{"compound": "diamond(100)-(2×1), with one H on each dimer atom, after replacing 4.0 H per nm² by Cl", "system": "A = 1.01 nm² per surface cell", "method": "r2SCAN+rVV10", "remark": "from a provisional projection", "mean ICOHP per Cl-C bond, added Cl with 1 C neighbors [eV]": -7.74, "average covalent bond order ICOBI between Cl and C for newly added Cl bonded to 1 C": 0.93}